Computed values

- Ca2InO4H3 (space group P21/m, no. 11): r²SCAN computed E_gap 1.15 eV
- NbTaPo6 (space group Amm2, no. 38): r2SCAN+rVV10 K0 41 GPa
- NiSrH3 (space group P63/mmc, no. 194): r²SCAN transparency bandwidth above the lowest plasmon energy 0.00 eV, metric chroma (C*) 9, color coordinate L* 61, a* -9, b* component in CIE L*a*b* color space -2, lowest plasma energy Ep over electric-field directions 1.17 eV
- Hg2SO4 (dimercury sulfate) (space group P2/c, no. 13): r2SCAN+rVV10 modulus of rigidity 16 GPa, Young's modulus 44 GPa
- Cu5S2Cl3 (space group Cm, no. 8): r²SCAN crystallographic density Dx 4.31 g/cm3, formation energy with respect to competing phases 12 meV/atom, cohesive energy 3.41 eV atom⁻¹, DOS at the Fermi level 0.66 per eV per atom
- Al2NiLa (space group Cmmm, no. 65): PBEsol magnetization M 0.00 μB per atom
- Zn4RuPr2 (space group P4/nmm, no. 129): r²SCAN atomic volume 19.5 Å³/atom
- HgAs2 (space group Pna21, no. 33), temperature: 300, mass of: Hg, mass: 112.4: Boltzmann equation in r2SCAN, with Hg's mass set to 112.4 directionally averaged κL at room temperature from the r2SCAN phonon BTE with one element's mass altered 1.00 W/(m K), r2SCAN Boltzmann-transport lattice thermal conductivity κl along the best-conducting direction at room temperature after mass substitution on one element 1.11 W/(m K), lattice thermal conductivity along the least conductive direction at room temperature (BTE, r2SCAN, one element's atomic mass modified) 0.76 W/(m K), lattice thermal conductivity anisotropy κ_max/κ_min at room temperature with one element's mass changed (BTE, r2SCAN) 1.46, orientationally averaged lattice thermal conductivity κl at room temperature with monoisotopic elements and mass substitution on one species (Peierls–Boltzmann equation, r2SCAN) 1.00 W/(m K), r²SCAN BTE mode-averaged phonon linewidth normalized by frequency at room temperature with mass substitution on one element 3.80 %
- VNbO4 (space group I41md, no. 109): r2SCAN+U+rVV10 crystallographic density Dx 5.22 g/cm3, formation energy with respect to competing phases -35 meV/atom
- Ir3Ge2Te (space group P21/c, no. 14): r2SCAN+rVV10 formation energy -0.24 eV atom⁻¹
- Pt3ZnO7 (space group P63, no. 173): r²SCAN formation energy -0.75 eV atom⁻¹
- Sn2Sr4Se9 (space group Pbam, no. 55): r2SCAN+rVV10 with independent particles and HSE06's gap, where absorption reaches 1 per μm photon energy at α = 1 × 10⁴ cm⁻¹ 1.87 eV
- sulvanite-type copper tantalum telluride, temperature: 900, bands: hse06, carriers: electrons, doping: 19: AMSET without the carriers' screening of phonons (r2SCAN's bands fitted to HSE06's, with spin-orbit coupling) electron mobility at 900 K (AMSET) 24 cm2/V·s, AMSET electron mobility along the second-best axis at 900 K 24 cm2/V·s, relative contribution of polar optical phonons to electron scattering in the pure crystal at 900 K 75 %, Fröhlich scattering rate for electrons in the pristine material at 900 K 36.2 per ps, electron mobility at n = 10¹⁹ cm⁻³ and 900 K (AMSET) 16 cm2/V·s, AMSET n-type conductivity at 900 K for n = 10¹⁹ cm⁻³ 26 S/cm
- CoFe3Ti4 (space group Im-3m, no. 229): r²SCAN formation energy -0.27 eV atom⁻¹
- Sn5AlYCa2Sr3O18 (space group P21/m, no. 11), gap: HSE06, wavelength: 589, thickness: 500: r²SCAN computed EP at the smallest direct gap 0.25 eV
- Ni2Co (space group Pnma, no. 62): r²SCAN crystallographic density Dx 9.24 g/cm3, formation energy with respect to competing phases 10 meV/atom, cohesive energy 4.66 eV atom⁻¹, DOS at the Fermi level 0.65 per eV per atom
- MnGeO4 (space group Pmn21, no. 31): r²SCAN atomic volume 9.3 Å³/atom
- InAsS3 (space group Pnma), carriers: electrons: HSE06 with spin-orbit coupling where it matters, at 300 K m*_DOS,e (HSE06) 1.15 m_0
- MgMnVB2O6 (space group Pnn2, no. 34): r²SCAN atomic volume 9.8 Å³/atom
- AlSF (space group I-4m2, no. 119): r²SCAN electronic contribution to the dielectric constant from r2SCAN 3.50
- YGd2H3O3 (010) surface (space group Imm2, no. 44): r²SCAN IP 5.10 eV
- Ga2BiO4 (space group I41/amd, no. 141): r²SCAN transparency bandwidth above the lowest plasmon energy 1.27 eV, width of the energy window where the principal components of Re ε differ in sign 1.74 eV, metric chroma (C*) 48, color coordinate L* 47, a* 43, b* component in CIE L*a*b* color space 21
- Ba3LaSn4O12 (space group Im-3m): r²SCAN crystallographic density Dx 7.02 g/cm3, formation energy with respect to competing phases 77 meV/atom, cohesive energy 5.32 eV atom⁻¹, DOS at the Fermi level 0.06 per eV per atom
- Mo3W3Cs2Se3S3 (space group P-6, no. 174): r2SCAN+rVV10 crystallographic density Dx 6.96 g/cm3, cohesive energy 5.24 eV atom⁻¹